Compound  Symmetry  Functional  Result
Co3PdAs2  P4mm  DFT (r2SCAN)  ρ 9.11 g cm⁻³; decomposition energy (negative if stable) 111 meV per atom; E_coh 4.10 eV/atom; N(E_F) 0.43 per eV per atom
BaSrCa2Re4O12  P42mc  hybrid DFT (HSE06)  ρ 8.39 g cm⁻³; decomposition energy (negative if stable) 41 meV per atom
V2OS3  C2/m  r2SCAN+rVV10  ρ 3.71 g cm⁻³; decomposition energy (negative if stable) 64 meV per atom; E_coh 5.07 eV/atom; N(E_F) 0.19 per eV per atom
ScZr2Be3Si3  P-62m  DFT (r2SCAN)  ρ 4.25 g cm⁻³; decomposition energy (negative if stable) 3 meV per atom; E_coh 5.26 eV/atom; N(E_F) 0.25 per eV per atom
NaTiSe2  R-3m  DFT (r2SCAN)  ρ 4.48 g cm⁻³; decomposition energy (negative if stable) -34 meV per atom; E_coh 4.10 eV/atom; N(E_F) 0.29 per eV per atom
V3PdSb4  Cmcm  DFT (r2SCAN)  ρ 7.43 g cm⁻³; decomposition energy (negative if stable) 22 meV per atom; E_coh 3.83 eV/atom; N(E_F) 0.10 per eV per atom
Ti3CrGe8  C222  DFT (PBEsol)  ρ 7.14 g cm⁻³; decomposition energy (negative if stable) 39 meV per atom; N(E_F) 0.45 per eV per atom
NiMoN2  P63/mmc  DFT (r2SCAN)  ρ 8.05 g cm⁻³; E_coh 5.29 eV/atom; N(E_F) 0.073 per eV per atom